formula  system  method  remark  shortest Cu–Cu bond length [angstrom]  largest bonded Cu–Cu distance [angstrom]  distance from surface Cu to the bonded Si atom of the adsorbate [angstrom]
bare Cu(111)  surface Cu atom (bonded to 9 Cu, and to Si of the adsorbate; 0.1 Å above the adsorbate-free surface's top heavy atom) beside the adsorbed product of the step SiH2* → SiH* + H* (earlier: SiH4 dissociates at its bond to H, then the fragment gives H to the face), coverage 1.14 per nm²  r²SCAN+rVV10  the product may have lower forms  2.50  2.59  2.42